crystal, system, theory, remark, energy of the molecule beside the bond before it reacts (relative to the free gas and the empty glass) [eV]
amorphous SiCN:H dielectric whose H atomic fraction is 39% (represented by Si₃₆N₂₂C₂₈H₅₄), "reaction Si-N + H2O → Si-OH + H-N of one molecule with one Si-N bond, at one 1.72 Å bond picked as typical, with the attacked Si bonded to 3 N and 1 C, and the leaving N to 1 H and 2 Si at angles of 118° and 128° to the bond", rev-vdW-DF2 on r2SCAN+rVV10 geometries, not checked against measurements; the glass is a bond-switching model, -0.23